Simulation summary

r²SCAN gives ZrFe6Sn6 (P6/mmm, hexagonal) a heat of formation of -0.04 eV atom⁻¹.